Simulation summary

Calculations on tetragonal Ga1 O4 Ta1 (#141) with PBEsol yield a cell volume per atom of 11 A^3/atom.